Computed values

Compound	System	Method	Result
polar o-HfO2 with 3.12% of the cations replaced by Ba and 1.56% of the O sites left vacant as compensation	film orientation (001), +2% biaxial strain, Hf31BaO63 simulation cell, one quasi-random structure	r2SCAN+rVV10	Q_Bader(Ba), mean 1.53 e; Q_Bader(Hf), mean 2.73 e; Q_Bader(O), mean -1.37 e
monoclinic (P21/c) Hf0.5Zr0.5O2 with Ba on 3.12% of the cation sites and compensating vacancies on 1.56% of the O sites	clamped to the polar phase's (001) plane at -2% biaxial strain, in its own lowest orientation, one quasi-random Zr16Hf15BaO63 cell	r2SCAN+rVV10	Q_Bader(Ba), mean 1.53 e; Q_Bader(Hf), mean 2.71 e; Q_Bader(Zr), mean 2.67 e; Q_Bader(O), mean -1.35 e